Calculated properties

amorphous In-Ga-Zn oxide (In:Ga:Zn = 2:3:1), O atom (bonded to 1 In and 2 Ga; to 2 In and 2 Ga without the defect; 3.48 Å from the defect) at interstitial H (charge +1; as a hydroxyl; nearest metals Ga at 2.5 Å, In at 2.6 Å, Ga at 2.7 Å, In at 2.9 Å and Ga at 2.9 Å)
functional: LAK on r²SCAN geometries
remark: such values missed their lab check; a learned potential made the glass
nuclear quadrupole coupling constant C_Q of ¹⁷O: -2.46 MHz

densified amorphous SiO2, reaction Si-O + H2 → Si-H + H-O of one molecule with one Si-O bond, lowest found in a search over such bonds
functional: rev-vdW-DF2 on r²SCAN+rVV10 geometries
remark: the same calculation in r2SCAN+rVV10 missed its lab check on reaction energies; the glass is a bond-switching model
E(product) − E(empty glass) − E(free molecule): 0.28 eV

(110) face of zinc-blende ZnS covered with one H2S per outermost zinc atom, with one in three molecules dissociated into SH and H, band of the free S-H stretch of hydrogen-bonded SH2 bonded to Zn (mixed with the S-H stretch of SH bonded to Zn; one mode per cell), 1.2 nm² cell
functional: r²SCAN+rVV10
average length of the bonds undergoing the stretching vibration: 1.346 Å
longitudinal Cartesian force constant between the bonded atoms: 24.6 eV/Å²
relative contribution of the named vibration to the band: 75 %

4H-CSi, interstitial oxygen paired with a native carbon interstitial (O_i–C_i), net spin 0 μB at charge +2 and 1 μB at charge +1
functional: DD-r²SCAN
remark: such values missed their lab check
vertical emission energy for radiative capture of an electron by the defect in charge state +2: 1.85 eV
vertical optical ionization energy, electron to the conduction band, initial charge state +1: 2.74 eV
vertical emission energy for recombination of a valence band hole with the defect in charge state +1: 0.76 eV
vertical absorption energy for exciting a valence band electron to the defect at charge +2: 1.65 eV